Task: estimate the r²SCAN result for tetragonal Co-Ir-Ga compound CoIr$_{2}$Ga$_{3}$ (P4/mmm).
Answer: unscreened free-electron (Drude) plasma energy 4.45 eV, smallest principal value of unscreened ħω_p 2.81 eV, lowest plasmon energy ħω_pl 20.52 eV, LSPR quality factor −ε′/ε″ (λ = 633 nm) 0.04, solar absorptance α$_{s}$ (opaque) 45 % and T$_{lum}$ (film thickness 10 nm) 30 %

Task: estimate the r²SCAN result for Ba4SrB3N6 (Im-3m).
Answer: unscreened free-electron (Drude) plasma energy 1.78 eV, lowest plasmon energy ħω_pl 1.25 eV, width of the transparency window above the plasmon 0.57 eV, solar absorptance α$_{s}$ (opaque) 77 %, T$_{lum}$ (film thickness 10 nm) 90 % and mean imaginary dielectric constant ε₂ due to interband transitions at wavelengths of 800 to 2500 nm 4.4

Task: estimate the r²SCAN result for monoclinic Sr-Zn-In compound Sr$_{3}$Zn$_{2}$In$_{2}$ (C2/m).
Answer: unscreened free-electron (Drude) plasma energy 3.28 eV, smallest principal value of unscreened ħω_p 2.06 eV, lowest plasmon energy ħω_pl 10.09 eV, LSPR quality factor −ε′/ε″ (λ = 633 nm) 0.84, solar absorptance α$_{s}$ (opaque) 38 % and T$_{lum}$ (film thickness 10 nm) 43 %

Task: estimate the r²SCAN result for tetragonal Y-Pt-Ga-Al compound YPtGa$_{2}$Al$_{4}$ (P4/mmm).
Answer: unscreened free-electron (Drude) plasma energy 4.43 eV, smallest principal value of unscreened ħω_p 4.26 eV, lowest plasmon energy ħω_pl 15.55 eV, solar absorptance α$_{s}$ (opaque) 42 %, T$_{lum}$ (film thickness 10 nm) 21 % and width of the energy range where the principal components of Re ε differ in sign 0.00 eV

Q: What does r²SCAN give for tetragonal Ti$_{2}$Si$_{2}$AsSe (P4mm)?
A: The unscreened free-electron (Drude) plasma energy is 3.60 eV, the smallest principal value of unscreened ħω_p is 1.99 eV, the lowest plasmon energy ħω_pl is 19.95 eV, the solar absorptance α$_{s}$ (opaque) is 48 %, the T$_{lum}$ (film thickness 10 nm) is 19 % and the width of the energy range where the principal components of Re ε differ in sign is 0.00 eV.

Task: estimate the r²SCAN result for La2Au4AlSi3 (P-4m2).
Answer: unscreened free-electron (Drude) plasma energy 4.60 eV, smallest principal value of unscreened ħω_p 3.65 eV, lowest plasmon energy ħω_pl 13.35 eV, solar absorptance α$_{s}$ (opaque) 46 %, T$_{lum}$ (film thickness 10 nm) 23 % and width of the energy range where the principal components of Re ε differ in sign 0.00 eV

Task: estimate the r²SCAN result for monoclinic Zr-Rh-Zn compound Zr$_{2}$Rh$_{3}$Zn$_{2}$ (C2/m).
Answer: unscreened free-electron (Drude) plasma energy 3.81 eV, smallest principal value of unscreened ħω_p 3.73 eV, lowest plasmon energy ħω_pl 13.19 eV, solar absorptance α$_{s}$ (opaque) 47 %, T$_{lum}$ (film thickness 10 nm) 27 % and width of the energy range where the principal components of Re ε differ in sign 0.00 eV

Task: estimate the r²SCAN result for BaAg2Ga (R-3m).
Answer: unscreened free-electron (Drude) plasma energy 5.07 eV, smallest principal value of unscreened ħω_p 1.90 eV, lowest plasmon energy ħω_pl 2.88 eV, width of the transparency window above the plasmon 0.00 eV, LSPR quality factor −ε′/ε″ (λ = 633 nm) 0.88 and solar absorptance α$_{s}$ (opaque) 36 %

Q: What does r²SCAN give for tetragonal calcium palladium antimonide (Ca$_{2}$Pd$_{5}$Sb$_{2}$) (P4/mmm)?
A: The unscreened free-electron (Drude) plasma energy is 4.85 eV, the smallest principal value of unscreened ħω_p is 4.77 eV, the lowest plasmon energy ħω_pl is 11.58 eV, the LSPR quality factor −ε′/ε″ (λ = 633 nm) is 0.10, the solar absorptance α$_{s}$ (opaque) is 41 % and the T$_{lum}$ (film thickness 10 nm) is 30 %.

Task: estimate the r²SCAN result for orthorhombic Ta-Pd-Pt compound Ta$_{3}$Pd$_{2}$Pt$_{2}$ (Cmmm).
Answer: unscreened free-electron (Drude) plasma energy 5.06 eV, smallest principal value of unscreened ħω_p 2.73 eV, lowest plasmon energy ħω_pl 13.94 eV, LSPR quality factor −ε′/ε″ (λ = 633 nm) 0.23, solar absorptance α$_{s}$ (opaque) 36 % and T$_{lum}$ (film thickness 10 nm) 20 %

Q: What does r²SCAN give for monoclinic La-Cu-Zn compound LaCu$_{9}$Zn$_{3}$ (C2/m)?
A: The unscreened free-electron (Drude) plasma energy is 4.76 eV, the smallest principal value of unscreened ħω_p is 3.98 eV, the lowest plasmon energy ħω_pl is 12.16 eV, the LSPR quality factor −ε′/ε″ (λ = 633 nm) is 1.2, the solar absorptance α$_{s}$ (opaque) is 28 % and the T$_{lum}$ (film thickness 10 nm) is 33 %.

Q: What does r2SCAN+U give for tetragonal barium neodymium manganese oxide (BaNd$_{2}$Mn$_{2}$O$_{7}$) (I4/mmm)?
A: The unscreened free-electron (Drude) plasma energy is 2.28 eV, the smallest principal value of unscreened ħω_p is 0.35 eV, the lowest plasmon energy ħω_pl is 11.36 eV, the solar absorptance α$_{s}$ (opaque) is 75 %, the T$_{lum}$ (film thickness 10 nm) is 85 % and the width of the energy range where the principal components of Re ε differ in sign is 0.69 eV.

Q: What does r²SCAN give for orthorhombic Ba-Mg-Pd compound BaMg$_{3}$Pd$_{2}$ (Cmcm)?
A: The unscreened free-electron (Drude) plasma energy is 3.12 eV, the smallest principal value of unscreened ħω_p is 2.91 eV, the lowest plasmon energy ħω_pl is 8.17 eV, the LSPR quality factor −ε′/ε″ (λ = 633 nm) is 1.1, the solar absorptance α$_{s}$ (opaque) is 32 % and the T$_{lum}$ (film thickness 10 nm) is 44 %.

Q: What does r²SCAN give for hexagonal Hf$_{4}$GaPN$_{2}$ (P$\bar{6}$m2)?
A: The unscreened free-electron (Drude) plasma energy is 3.41 eV, the smallest principal value of unscreened ħω_p is 2.83 eV, the lowest plasmon energy ħω_pl is 17.71 eV, the solar absorptance α$_{s}$ (opaque) is 43 %, the T$_{lum}$ (film thickness 10 nm) is 23 % and the width of the energy range where the principal components of Re ε differ in sign is 0.00 eV.

Task: estimate the r²SCAN result for tetragonal Ta-Zn compound TaZn$_{8}$ (I4/mmm).
Answer: unscreened free-electron (Drude) plasma energy 4.96 eV, smallest principal value of unscreened ħω_p 4.84 eV, lowest plasmon energy ħω_pl 13.75 eV, solar absorptance α$_{s}$ (opaque) 39 %, T$_{lum}$ (film thickness 10 nm) 14 % and width of the energy range where the principal components of Re ε differ in sign 0.00 eV

Task: estimate the r²SCAN result for tetragonal Ti-Ni-Pd compound Ti$_{3}$Ni$_{2}$Pd (P4/mmm).
Answer: unscreened free-electron (Drude) plasma energy 3.41 eV, smallest principal value of unscreened ħω_p 1.44 eV, lowest plasmon energy ħω_pl 13.47 eV, solar absorptance α$_{s}$ (opaque) 42 %, T$_{lum}$ (film thickness 10 nm) 33 % and width of the energy range where the principal components of Re ε differ in sign 0.00 eV